Computed values

Task: estimate the GGA-PBEsol result for PbSi4C5 (Imm2, no. 44) (remark: doubtful).
Answer: electron effective mass m* 0.30 m0

Task: estimate the GGA-PBEsol result for TiW3 (Pmm2, no. 25) (on the lattice of W3Mo).
Answer: electron-phonon coupling strength λ 0.511 and electron mean free path λ (300 K) 2.966 nm

Task: estimate the GAM result for InBaO6I (P312, no. 149).
Answer: C33 88.77 GPa, C44 29.78 GPa, Voigt-Reuss-Hill Poisson ratio ν_VRH 0.307, vL (polycrystal) 4.826 km s⁻¹, transverse elastic wave velocity in the polycrystal 2.549 km s⁻¹ and θD from the mean sound velocity 332.1 K

Task: estimate the vdW-DF2 result for CaSn2N2 (R-3m).
Answer: reciprocal of the direction-averaged inverse hole effective mass 0.427 m0, Hill shear modulus 13.36 GPa, polycrystalline Young's modulus (Hill) 35.18 GPa, C11 124.2 GPa and C12 39.10 GPa

Q: What does HSE give for Rb2AsCl5 (I4mm, no. 107) (on the lattice of Rb2AsBr5)?
A: The calculated band gap is 4.28 eV.

Q: What does HSE06+BSE give for Mg2HfTiO6 (R3) (-1.5% uniaxial strain along [0001])?
A: The Eb (lowest direct exciton) is 1.168 eV, the optical gap (lowest bright exciton) is 4.451 eV and the refractive index at 589 nm including excitonic effects is 2.187.

Q: What does SCAN give for W2Ru5Ag (Amm2)?
A: The DOS near EF (about ±0.2 eV) is 0.738 states/eV per atom.

Q: What does PET-OMAD-S (machine-learned potential) give for BaCa2Te3 (P-3m1, no. 164)?
A: The lowest zone-center optical phonon frequency (negative if imaginary) is 62.42 cm⁻¹, the mean κ_lat (T = 300 K) is 3.546 W/(m K), the phonon thermal conductivity perpendicular to the c-axis at 300 K is 3.537 W/(m K), the c-axis lattice thermal conductivity at 300 K is 3.563 W/(m K) and the directionally averaged lattice thermal conductivity at 300 K without isotope scattering is 3.628 W/(m K).

Task: estimate the r²SCAN result for Sc2NiZn (P4/mmm).
Answer: formation energy from the elements -0.46 eV/atom

Task: estimate the MACE-MPA-0 (machine-learned potential) result for LuLaSe3 (Pnma, no. 62).
Answer: bulk elastic modulus 55 GPa

Task: estimate the HSE12s result for La2Rh2Ag (P2/m) (-2.4% biaxial strain in the (001) plane).
Answer: calculated band gap 0.00 eV

Q: What does r²SCAN give for Ag2AlBTe3Se (P1)?
A: The reciprocal of the direction-averaged inverse hole effective mass is 0.275 m0, the Hill shear modulus is 20.12 GPa, the polycrystalline Young's modulus (Hill) is 53.83 GPa, the highest zone-center phonon frequency of the computed cell is 513.3 cm⁻¹, the energy of mixing ΔE_mix (reference states: Ag2AlBSe4 and Ag2AlBTe4, both in space group I-4) is 9.703 meV/atom and the Voigt-Reuss-Hill Poisson ratio ν_VRH is 0.338.